DFT results

Formula & Symmetry & Case & Functional & Result \\
\hline
trigonal Sr$_3$Al$_2$VO$_9$ & P$\bar{3}$m1, No. 164 & - & DFT-r2SCAN & ρλ along the worst axis 503 ×10⁻¹⁶ Ω m² \\
ZrNCl & R-3m & - & r2SCAN+rVV10 & valence-band separation E$_{v1}$ − E$_{v2}$ 1.46 eV \\
monoclinic Ca$_3$RhBi$_3$ & C2/m, No. 12 & - & r2SCAN+rVV10 & Rh 4d orbital occupancy per atom 8.7; occupied Rh 4d band centre relative to E$_F$ -2.11 eV; Bi 6s orbital occupancy per atom 1.8; occupied Bi 6s band centre relative to E$_F$ -11.10 eV; Bi 6p orbital occupancy per atom 4.1; occupied Bi 6p band centre relative to E$_F$ -2.65 eV \\
tetragonal WPd$_4$Pt$_4$ & I4/mmm, No. 139 & - & DFT-r2SCAN & DOS(E$_F$) (with SOC) 0.91 per eV per atom \\
tetragonal Zn$_{11}$Sn & I4$_1$/amd, No. 141 & - & DFT-r2SCAN & density of states at the Fermi energy 0.21 per eV per atom \\
rhombohedral Ba$_2$MgSbO$_6$ & R$\bar{3}$m, No. 166 & 121Sb Mössbauer effect & DFT-r2SCAN & antimony isomer shift referenced to InSb 8.11 mm/s; Sb Mössbauer quadrupole coupling constant e²qQ 0.46 mm/s; zz component of the Sb electric-field-gradient tensor in its principal axis system -1.05 ×10²¹ V/m²; electric field gradient asymmetry η at the antimony nucleus 0.00 \\
tetragonal YFePd$_6$ & P4/mmm, No. 123 & - & r2SCAN + spin-orbit coupling & magnetocrystalline anisotropy energy per unit volume -0.37 MJ/m³; magnetocrystalline anisotropy (MCA) -0.29 meV per magnetic atom; spin magnetization 0.40 T \\
Zr6AgAu & I4/mmm & - & DFT-r2SCAN & elastic modulus c$_{11}$ 147 GPa; elastic modulus c$_{12}$ 86.4 GPa; elastic modulus c$_{13}$ 94.0 GPa; elastic modulus c$_{33}$ 143 GPa; elastic modulus c$_{44}$ 69.2 GPa; elastic modulus c$_{66}$ 64.9 GPa \\
rhombohedral Ba$_2$Au$_2$Zn$_{15}$ & R$\bar{3}$m, No. 166 & - & DFT-r2SCAN & ε$_2$ at 3 eV excluding the intraband (Drude) term 11; ε$_2$ at 5 eV excluding the intraband (Drude) term 4.2 \\
orthorhombic Sr$_3$Sn$_5$ & Cmcm, No. 63 & - & DFT-r2SCAN & Sn 5s orbital occupancy per atom 1.6; occupied Sn 5s band centre relative to E$_F$ -7.07 eV; Sn 5p orbital occupancy per atom 3.1; occupied Sn 5p band centre relative to E$_F$ -2.36 eV \\
triclinic MoNCl$_3$ & P$\bar{1}$, No. 2 & - & r2SCAN+rVV10 & hole DOS mass m$_{dh}$ 9.0 m₀; effective density of states for holes at room temperature 6.8e+20 cm⁻³; valence-band separation E$_{v1}$ − E$_{v2}$ 0.00 eV \\
PdSe2Cl6 & C2/c & - & r2SCAN+rVV10 shifted to the HSE06 gap & n at 589 nm along the indicatrix axis 28° from the crystallographic c axis 2.20; real part of the refractive index for E ∥ b at 589 nm 2.37; index of refraction at 18° to the a-axis for a wavelength of 589 nm 2.48 \\
MnTi(BO3)2 & R-3 & - & DFT-HSE06 & theoretical smallest direct gap 3.38 eV \\
tetragonal Fe$_2$MoAl & P4/mmm, No. 123 & - & DFT-r2SCAN & Fe–Al nearest-neighbor distance 2.57 Å; Fe–Mo nearest-neighbor distance 2.59 Å \\
tetragonal Ta$_5$Nb$_4$Rh & P4/mmm, No. 123 & - & DFT-r2SCAN & Ta–Rh nearest-neighbor distance 2.79 Å; Ta–Nb nearest-neighbor distance 2.83 Å \\
RbAg2PSe3S & Cm & - & r2SCAN+rVV10 & electron density-of-states effective mass 0.20 m₀; N$_C$ (300 K) 2.3e+18 cm⁻³; ΔE to next CB 1.95 eV; effective mass of a hole (m*$_h$) 0.53 m₀; hole DOS mass m$_{dh}$ 0.52 m₀; effective density of states for holes at room temperature 9.3e+18 cm⁻³ \\
Y4Ga3Sn & Pmm2 & - & DFT-r2SCAN & Y 4d orbital occupancy per atom 2.0; occupied Y 4d band centre relative to E$_F$ -1.66 eV; Ga 4s orbital occupancy per atom 1.1; occupied Ga 4s band centre relative to E$_F$ -6.18 eV; Ga 4p orbital occupancy per atom 2.4; occupied Ga 4p band centre relative to E$_F$ -1.90 eV \\
triclinic C$_8$H$_8$N$_6$O$_3$ & P$\bar{1}$, No. 2 & - & r2SCAN+rVV10 & N 2p orbital occupancy per atom 3.1; centre of gravity of the occupied N 2p states with respect to the top of the valence band -5.34 eV \\
trigonal MnAm$_6$Ge$_2$S$_{14}$ & P3, No. 143 & - & DFT-r2SCAN & E$_f$ -1.53 eV per atom \\
tetragonal HfNiAu & I4mm, No. 107 & - & DFT-r2SCAN & mean Hf Bader volume 12.8 Å^3; mean Ni Bader volume 14.5 Å^3; mean Au Bader volume 21.1 Å^3 \\
Sc8P3S4 & C2/m & - & DFT-r2SCAN & density of states at the Fermi energy 0.41 per eV per atom \\
monoclinic AuRh(SO$_4$)$_2$ & C2/m, No. 12 & - & DFT-r2SCAN & electron density-of-states effective mass 4.3 m₀; N$_C$ (300 K) 2.2e+20 cm⁻³; ΔE to next CB 0.45 eV; effective mass of a hole (m*$_h$) 2.6 m₀; hole DOS mass m$_{dh}$ 6.1 m₀; effective density of states for holes at room temperature 3.8e+20 cm⁻³ \\
Sr2CoTaO6 & C2/m & - & r2SCAN+U & E above hull 0.0 meV atom⁻¹; ρ 7.23 g/cc; E$_{form}$ (SOC) -2.869 eV per atom \\
Sc2Mg2IrIn6 & P4/mmm & - & DFT-r2SCAN & real dielectric function ε$_1$(633 nm) -4.4; ε$_2$ at 633 nm 22 \\